Simulation summary

As-terminated In0.5Ga0.5As(001) capped with Al2O3, interstitial H (charge +1; 9.0 Å into the In0.5Ga0.5As from the interface; nearest its centre are H at 0.0 Å, As at 1.5 Å and In at 2.1 Å) in a stack
functional: PBEsol on HSE06 geometries
remark: atoms' shifts narrowly missed their lab check; one small model of the interface; the alloy is an ordered stand-in
initial-state shift in the 3d binding energy of one arsenic atom caused by the defect centered 1.5 Å away: 0.61 eV
initial-state shift in the 3d binding energy of one indium atom caused by the defect centered 2.1 Å away: 0.63 eV
initial-state shift in the 3d binding energy of one arsenic atom caused by the defect centered 3.0 Å away: 0.33 eV
initial-state shift in the 2p binding energy of one gallium atom caused by the defect centered 3.0 Å away: 0.23 eV
initial-state shift in the 2p binding energy of one gallium atom caused by the defect centered 3.1 Å away: 0.23 eV
initial-state shift in the 3d binding energy of one indium atom caused by the defect centered 3.6 Å away: 0.29 eV